First-principles data

Formula; Symmetry; System; Functional; Remark; ΔE_sub [eV]
Ga1 La4 Sn3; No. 25; zinc atom occupying a gallium lattice site (ZnGa), substitution level 1/4; DFT-LDA; doubtful: it includes the strain energy of another functional's geometry; 0.83
Sn3Ge3Si2; Pm; Sb substituting for Sn (next to 3 Ge and 1 Sn), 1 in 12; PET-MAD-S 1.6 (machine-learned potential); -; 0.31
C1 Hf2 Ru6; No. 225; boron atom occupying a carbon lattice site (BC), substitution level 1/4; MACE-MPA-0 (machine-learned potential); -; -0.25
Hf5 Ru1 Zn4; No. 123; niobium atom occupying a hafnium lattice site (NbHf) (site 1 of 3), substitution level 1/20; MACE-MPA-0 (machine-learned potential); -; 0.53